Computed values

| Formula | Case | Method | Remark | Result |
|---|---|---|---|---|
| amorphous Si3N4 with 4.3 NH2 and 4.3 NH per nm² | etch step (*N)3SiF + HF(g) + H2O(g) → (*N)2SiF2 + *NH + H2O(g) (HF breaking the Si-N back bond, with H2O as the proton's relay), 1.16 nm² cell, Si site starting with one 1.59 Å bond to F and 1.73, 1.76 and 1.78 Å bonds to N | HSE06-D3(BJ)//r²SCAN+rVV10 | not checked against measurements; one patch of a glass that a learned potential made; one site of one small amorphous model; the surface is metastable, as it has a lower form | total adsorption energy of both molecules before reaction, negative if bound -1.47 eV; energy of the separated products relative to the separated reactants, at the most favourable site found -1.93 eV |
| Si(100)-(2×1):H with one H on each dimer atom | etch step (*Si)2(*SiH)SiH + HF(g) + H2O(g) → (*Si)2SiHF + *SiH2 + H2O(g) (HF breaking the Si-Si dimer bond, with H2O as the proton's relay), in-plane supercell area: 1.18 nm2 | ωB97M-V//r²SCAN+rVV10 | not checked against measurements | total adsorption energy of both molecules before reaction, negative if bound -0.67 eV; energy change of reaction, separated reactants to products after desorption -1.29 eV; energy change from the separated reactants to the products as adsorbed, desorption not included -1.55 eV; desorption energy of the volatile product 0.26 eV |
| amorphous SiO2 surface with 4.1 OH nm⁻² | etch step (*O)2Si(OH)2 + HF(g) + H2O(g) → (*O)2SiF(OH) + H2O(g) + H2O(g) (HF replacing OH, with H2O as the proton's relay), starting geometry around one Si atom: Si-O bonds of 1.60, 1.63, 1.64 and 1.64 Å, in a cell of 1.45 nm² | ωB97M-V//r²SCAN+rVV10 with a CCSD(T) cluster correction | not checked against measurements; one patch of a glass that a learned potential made; one site of one small amorphous model; the surface is metastable, as it has a lower form | total adsorption energy of both molecules before reaction, negative if bound -1.23 eV; energy change of reaction, separated reactants to products after desorption -0.25 eV; energy change from the separated reactants to the products as adsorbed, desorption not included -1.07 eV; desorption energy (E_des) of both product molecules 0.83 eV |
| surface-hydroxylated m-HfO2(-111), θ(terminal OH) = 2.3 nm⁻², θ(bridging OH) = 2.3 nm⁻² | etch step *Hf + *OH + HF(g) + NH3(g) → *Hf-F + H2O(g) + NH3(g) (HF turning OH into H2O, with NH3 as the proton's relay), in-plane supercell area: 1.31 nm2 | r²SCAN+rVV10 | not checked against measurements | total adsorption energy of both molecules before reaction, negative if bound -2.09 eV; energy change of reaction, separated reactants to products after desorption -0.56 eV; energy change from the separated reactants to the products as adsorbed, desorption not included -2.54 eV; desorption energy (E_des) of both product molecules 1.98 eV |
| (2×1)-reconstructed Si0.5Ge0.5(100) surface with each dimer atom terminated by one hydrogen atom | etch step (*Ge)2Si(OH)2 + H2O(g) + H2O(g) → (*Ge)Si(OH)3 + *GeH + H2O(g) (H2O breaking the Si-Ge back bond, with a second H2O as the proton's relay; once the site has reacted with 1 H2O), at the Si atom initially bonded to two O (1.64, 1.65 Å) and two Ge (2.38, 2.39 Å), 2.38 Å bond cleaved, 1.22 nm² surface cell | r²SCAN+rVV10 | not checked against measurements; one random arrangement of the alloy | total adsorption energy of the two co-adsorbed reactants (negative for exothermic adsorption) -1.10 eV; ΣE(isolated products) − ΣE(isolated reactants) -0.77 eV; energy of reaction from infinitely separated reactants to surface-bound products prior to desorption -1.07 eV; desorption energy E_des of the volatile product 0.30 eV |
| H-Ge(110) surface with each top Ge atom singly terminated | etch step (*Ge)(*GeH)2GeF + HF(g) + H2O(g) → (*Ge)(*GeH)GeF2 + *GeH2 + H2O(g) (HF breaking the Ge-Ge chain bond, with H2O as the proton's relay), lateral cell size: 1.36 nm² | RPBE//r²SCAN+rVV10 | not checked against measurements | total adsorption energy of the two co-adsorbed reactants (negative for exothermic adsorption) -0.50 eV; ΣE(isolated products) − ΣE(isolated reactants) 1.02 eV; energy of reaction from infinitely separated reactants to surface-bound products prior to desorption 0.98 eV; desorption energy E_des of the volatile product 0.04 eV |